{"compound": "Li2MnO2F", "space_group": "Cc", "system": "+1% biaxial strain in the (001) plane", "method": "CHGNet 0.3.0 (machine-learned potential)", "E_strain [meV atom⁻¹]": 0.752, "average in-plane stress (tensile positive) [GPa]": 1.287}